Computed values

We ran PET-OMat-S (machine-learned potential) on Cu₂Mn₂GeSb in Pmm2, No. 25 ((100) plane strained biaxially by +2%, remaining dimensions unchanged) and found that its energy relative to the unstrained structure is 6.653 meV per atom and its average in-plane stress (tensile positive) is 3.312 GPa.

We ran PBEsol on lithium lanthanum antimonide (LiLaSb₂) in P4/nmm, No. 129 (-1.5% (001) biaxial strain) and found that its energy relative to the unstrained structure is 3.273 meV per atom and its average in-plane stress (tensile positive) is -1.605 GPa.

We ran PBEsol on SnSi₃C₄ in P3m1, No. 156 (+2% (0001) biaxial strain) and found that its energy relative to the unstrained structure is 13.40 meV per atom and its average in-plane stress (tensile positive) is 8.949 GPa.

When Sn₂Ge₅Si in P3m1, No. 156 (uniaxial strain ∥ [0001]: +2.25%, transverse dimensions constant) is calculated with LDA, the energy relative to the unstrained structure is 5.231 meV per atom and the σ_uniaxial (tensile > 0) is 3.076 GPa.

We ran PET-OMAD-S (machine-learned potential) on SiGeO4 in Cmmm (+3% uniaxial strain along [001]) and found that its energy relative to the unstrained structure is 10.98 meV per atom and its σ_uniaxial (tensile > 0) is 13.44 GPa.

When Hf2CSi in R-3m (-2% biaxial strain in the (0001) plane) is calculated with PBE (remark: doubtful), the energy relative to the unstrained structure is 10.21 meV per atom.

When Zn₃SeTe₂ in P3m1, No. 156 (+1% (0001) biaxial strain) is calculated with SevenNet-0 (machine-learned potential), the energy relative to the unstrained structure is 1.396 meV per atom and the average in-plane stress (tensile positive) is 0.803 GPa.

When magnesium titanium oxide (Mg₂Ti₃O₈) in P6₃mc, No. 186 (-0.75% [0001] uniaxial strain) is calculated with rigid-ion Morse (force field), the energy relative to the unstrained structure is 0.290 meV per atom and the σ_uniaxial (tensile > 0) is -1.109 GPa.

We ran optB88-vdW on rhombohedral tungsten disulfide (+1.6% [112̄0] uniaxial strain) and found that its energy relative to the unstrained structure is 3.110 meV per atom and its σ_uniaxial (tensile > 0) is 3.327 GPa.

When barium strontium titanium oxide (Ba₂SrTi₃O₉) in Amm2, No. 38 (-0.75% [100] uniaxial strain) is calculated with rigid-ion Morse (force field) (remark: doubtful), the energy relative to the unstrained structure is 0.321 meV per atom and the σ_uniaxial (tensile > 0) is -1.106 GPa.

We ran SevenNet-0 (machine-learned potential) on intermetallic Ru₃Co₂Al₅ in P2/m, No. 10 (uniaxial strain ∥ [100]: +1.5%, transverse dimensions constant) and found that its energy relative to the unstrained structure is 2.332 meV per atom and its σ_uniaxial (tensile > 0) is 3.768 GPa.

We ran PET-MAD-S 1.6+D3(BJ) (machine-learned potential) on cinnabar (HgS) in P3221 (-0.75% biaxial strain in the (10-10) plane) and found that its energy relative to the unstrained structure is 0.288 meV per atom and its average in-plane stress (tensile positive) is -0.331 GPa.

When Zr2N2ClBr in Pmm2 (+1.6% biaxial strain in the (001) plane) is calculated with PBE+D3(BJ), the energy relative to the unstrained structure is 6.254 meV per atom and the average in-plane stress (tensile positive) is 3.098 GPa.

When K2NaCl3 in P-3m1 (+2.4% biaxial strain in the (0001) plane) is calculated with SevenNet-l3i5 (machine-learned potential), the energy relative to the unstrained structure is 2.928 meV per atom and the average in-plane stress (tensile positive) is 0.653 GPa.

We ran PBE on Ga₅P₂As₂Sb in R3m, No. 160 (-1.5% (0001) biaxial strain) and found that its energy relative to the unstrained structure is 5.207 meV per atom and its average in-plane stress (tensile positive) is -2.273 GPa.

We ran LDA on zinc indium aluminum oxide (Zn₃InAlO₆) in R3m, No. 160 (+1% (0001) biaxial strain) and found that its energy relative to the unstrained structure is 1.894 meV per atom and its average in-plane stress (tensile positive) is 2.668 GPa.